- NiCuAs (P4/nmm): DFT (r2SCAN) formation energy from the elements -0.14 eV atom⁻¹
- W3Ta2V (P4/mmm): DFT (r2SCAN) formation energy from the elements -0.06 eV atom⁻¹